Calculated properties

Task: estimate the r2SCAN result for cleavage fracture on (311) planes in Al (No. 225) (remark: this method missed its lab check; leaves out plastic flow and lattice trapping).
Answer: critical mode-I stress intensity factor from the Griffith criterion 0.53 MPa m^0.5

Task: estimate the r2SCAN result for cleavage fracture on (211) planes in MgO (No. 225) (remark: this method missed its lab check; leaves out plastic flow and lattice trapping).
Answer: Griffith K_Ic for the least tough crack-front direction 1.24 MPa m^0.5 and mode I critical stress intensity factor from the Griffith criterion, maximized over crack-front directions 1.26 MPa m^0.5